Simulation summary

[HSE06 on r2SCAN+rVV10 geometries] slab model of the tetragonal ZrO2 (100) surface (P42/nmc, free-standing, 8 cation layers), indexed on a 3.6 × 3.6 × 5.2 Å cell, with 1 × (3 O replaced by 2 N) on each face per 37 Å² cell (remark: not checked against measurements; it may have no barrier to the lower form; only metastable): surface energy (mean of both faces, relative to the crystal and free NH3 and H2O at 0 K) = 3.12 J/m², energy relative to the bulk monoclinic (P21/c) phase and free NH3 and H2O at 0 K = 1006.9 meV per cation, magnitude of the difference between its faces' vacuum levels = 0.00 eV
[r2SCAN on r2SCAN+rVV10 geometries] m-Hf0.5Zr0.5O2 (111) slab in vacuum (P21/c, 5 cation layers), Hf and Zr in alternate planes, with 4 × (O added as a peroxide) on each face per 49 Å² cell (remark: not checked against measurements): surface energy (mean of both faces, relative to the crystal and free O2 at 0 K) = 2.10 J/m², energy relative to the bulk monoclinic (P21/c) phase and free O2 at 0 K = 642.6 meV per cation, energy change from the bare film (per O added as a peroxide, taking up O2, negative if favorable) = 0.528 eV, magnitude of the difference between its faces' vacuum levels = 0.15 eV
[one-shot HSE06 on r2SCAN+rVV10 orbitals and geometries] unsupported (010) nanosheet comprising 4 cationic layers of orthorhombic Pca21-HfO2, polar axis c, in-plane lattice relaxed, with areas as cut, bare (remark: not checked against measurements): surface energy (mean of both faces) = 1.88 J/m², energy relative to the bulk monoclinic (P21/c) phase = 845.8 meV per cation, energy of the crystal that it was cut from relative to the bulk monoclinic (P21/c) phase = 71.9 meV per cation